Computed values

According to optB88-vdW, TaMoSTe3 [No. 156] (-3.6% axial strain along [1-100] at fixed cross-section) has a density of states within about 0.2 eV of the Fermi level of 0.594 states/eV per atom, an energy relative to the unstrained cell of 14.43 meV/atom and a uniaxial stress, positive in tension of -5.107 GPa.